DFT results

| Formula | Symmetry | Theory | Result |
|---|---|---|---|
| antiperovskite Co3SnC | - | r2SCAN | minimum Co–C interatomic distance 1.91 Å; minimum Co–Sn interatomic distance 2.70 Å |
| C20H36N4O4P2S4 | P-1, No. 2 | r2SCAN+rVV10 | minimum H–N interatomic distance 1.02 Å; minimum C–H interatomic distance 1.08 Å; minimum C–N interatomic distance 1.35 Å; shortest C–C bond length 1.38 Å; minimum C–O interatomic distance 1.47 Å; minimum P–O interatomic distance 1.58 Å |
| Ba2CdNpS5 | Cmc21 | r2SCAN+rVV10 shifted to the HSE06 gap | calculated absorption onset energy minus bandgap 0.36 eV; optical absorption edge at 10 μm⁻¹ (direct transitions only) 3.48 eV; optical absorption coefficient for vertical transitions at a wavelength of 589 nm 0.00 per μm; ideal PCE at 0.5 μm absorber thickness (direct transitions only) 10.1 % |
| BaAg2SiTe2Se2 | C2, No. 5 | r2SCAN+rVV10 | electron effective mass m* 0.44 m_e |